Q: What does DFT-r2SCAN give for Heusler LuPd2In?
A: The share of sunlight that a flat surface absorbs is 32 %, the plasmonic quality −ε1/ε2 at 633 nm is 1.63, the reflectance at 633 nm is 74 % and the transmittance of daylight through a film 10 nm thick is 56 %.